β-gallia [C2/m, monoclinic], Li–Zr defect pair (Li_Ga–Zr_Ga), charge -1, on the Ga site with 6 O at 1.94 to 2.07 Å, atom: O with 1 Ga at 1.81 Å, 1 Zr at 1.94 Å and 1 Li at 2.14 Å, 1.9 Å from the defect by PBEsol ΔSCF on r2SCAN geometries (remark: such values missed their lab check) => core-level O 1s binding-energy shift (relative to the same site in the perfect crystal) -0.71 eV, core-level O 1s binding-energy shift (relative to the mean over O's sites in the perfect crystal) -0.93 eV